First-principles data

r2SCAN predicts that SrFePdAl5 [Imm2] has a magnetic polarization J of 0.17 T and a DOS spin polarization at E_F of -24 %.
r2SCAN+U predicts that CsPuRuO6 [Imma] has a magnetic polarization J of 0.16 T.